At the r2SCAN meta-GGA level, CaLaAuSSe2 (Cmcm) (at 6 GPa) shows a mean atomic volume of 22.8 A^3/atom.